When Sn$_{2}$Pt$_{7}$PdZr$_{8}$Ge$_{2}$Si$_{4}$ (Cm, monoclinic) is calculated with r2SCAN0, the calculated band-gap energy is 2.19 eV. We ran r2SCAN meta-GGA on the (10-10) surface of Zr2Sn (P63/mmc) (8.7 Å film) and found that its calculated band-gap energy is 0.00 eV. When CsCl-type PdCa(110) surface (7.4 Å thick film) is calculated with HSE06 hybrid DFT, the calculated band-gap energy is 0.00 eV. When the (100) surface of MoPd3 (I4/mmm) (3.8 Å film) is calculated with HSE06 hybrid DFT, the calculated band-gap energy is 0.00 eV. When a nanosheet of TiHf$_{3}$S$_{2}$Se$_{6}$ (C2, monoclinic) (1-layer-thick film) is calculated with rev-vdW-DF2, the calculated band-gap energy is 0.32 eV. When the (10-10) surface of Ca3Au2AgIn3 (P-62m) (13.7 Å film) is calculated with HSE06 hybrid DFT, the calculated band-gap energy is 0.00 eV. We ran CAM-B3LYP on Bi$_{3}$Mg$_{4}$K (R$\bar{3}$m, rhombohedral) and found that its calculated band-gap energy is 2.85 eV. We ran HISS on the (100) surface of La4Pd2Ag5 (P2/m) (7.4 Å film) and found that its calculated band-gap energy is 0.00 eV. When K$_{2}$RbP(110) surface (Fm$\bar{3}$m, cubic) (8.4 Å thick film) is calculated with HISS, the calculated band-gap energy is 0.64 eV. We ran HSE06 hybrid DFT on AlNiRuMn(110) surface (F$\bar{4}$3m, cubic) (6.2 Å thick film) and found that its calculated band-gap energy is 0.00 eV. When the (010) surface of La5Ag4 (C2/m) (8.0 Å film) is calculated with rMS-RPBEl, the calculated band-gap energy is 0.00 eV. When TaTi$_{2}$Ge(110) surface (P4/mmm, tetragonal) (4.7 Å thick film) is calculated with HSE06 hybrid DFT, the calculated band-gap energy is 0.00 eV.